Computed values

Q: What does MACE-MPA-0 (machine-learned potential) give for CoO2Zn in P-4m2, no. 115?
A: The bulk modulus B_0 is 136 GPa.

Task: estimate the GGA-PBEsol result for ordered AlAs0.75Sb0.25 in Pmm2, no. 25 (keeping the Ga4As3Sb lattice).
Answer: bulk modulus B_0 71 GPa

Q: What does GGA-PBEsol give for α-tungstic oxide in P4/nmm, no. 129?
A: The bulk modulus B_0 is 187 GPa.
In experiments on WO3 (P21/c), the bulk modulus is 27 GPa.

Task: estimate the GGA-PBEsol result for HfNa2O4Zn in C2/m, no. 12.
Answer: bulk modulus B_0 108 GPa

Q: What does LDA give for alpha-elemental iron?
A: The bulk modulus B_0 is 258 GPa.
As measured, it has a bulk modulus of 160 GPa (approximate value).

Q: What does GGA-PBE give for Ag2LiScF6 in Fm-3m (at 6 GPa)?
A: The bulk modulus B_0 is 87 GPa.

Q: What does MACE-MPA-0 (machine-learned potential) give for cesium hexaiodostannate(IV) double perovskite?
A: The bulk modulus B_0 is 9 GPa.

Q: What does MACE-MPA-0 (machine-learned potential) give for CsRu2O6 in Fd-3m?
A: The bulk modulus B_0 is 105 GPa.

Q: What does MACE-MPA-0 (machine-learned potential) give for AuIn4PdSb4 in C222, no. 21?
A: The bulk modulus B_0 is 49 GPa.

Task: estimate the SevenNet-0 (machine-learned potential) result for CuAu-type BiLi.
Answer: bulk modulus B_0 34 GPa

Task: estimate the PET-MAD-S 1.6 (machine-learned potential) result for Ta2Nb3CN4 in Cm.
Answer: bulk modulus B_0 263 GPa

Task: estimate the GGA-PBEsol result for pyrite-type CdSe2.
Answer: bulk modulus B_0 59 GPa

Q: What does GGA-PBE give for Sn2Ge3Se3Te2 in R3m?
A: The bulk modulus B_0 is 33 GPa.

Q: What does GGA-PBE give for As2In4PSb in Pm, no. 6?
A: The bulk modulus B_0 is 47 GPa.

Q: What does SevenNet-l3i5 (machine-learned potential) give for TaVCo6 in P-6m2?
A: The bulk modulus B_0 is 246 GPa.

Task: estimate the WC result for ordered Cd0.5Zn0.5O in Pmc21, no. 26.
Answer: bulk modulus B_0 136 GPa